## SnTiS<sub>4</sub> (space group #164), point defect In<sub>Ti</sub>, 1 out of 4
PBE+D3(BJ) results
remark: doubtful
total spin magnetic moment of the cell: 0.120 μ_B
largest local spin magnetic moment μ<sub>spin</sub>: 0.012 μ_B

## Hg5Se4Te (space group I-4m2), (100) surface, 8.8 Å film
HSE06 results
computed VBM–CBM gap: 1.19 eV

## TaNbP<sub>2</sub> (space group #44)
PET-OMat-S (machine-learned potential) results
modulus of rigidity (Hill average): 111.5 GPa
polycrystalline Young's modulus (Hill): 281.6 GPa

## HZO (HfZrO<sub>4</sub>) (space group #88), (110) slab, 7.1-Å-thick slab
LDA results
E<sub>vac</sub> − E<sub>CBM</sub>: 2.59 eV